Calculated properties

| formula | case | functional | remark | E_2OH − E_molecule [eV] |
|---|---|---|---|---|
| single absorbed water molecule in amorphous Ga2O3 (as H2O or 2 OH) | at a site beside a void where it rests at charge 0 as two hydroxyls, with O bonded to Ga at 1.82 Å, Ga at 2.08 Å, and O bonded to Ga at 1.88 Å, Ga at 1.98 Å | DFT-r2SCAN | a learned potential made the glass; not checked against measurements, and a related check on crystals missed; one site in one model | -0.41 |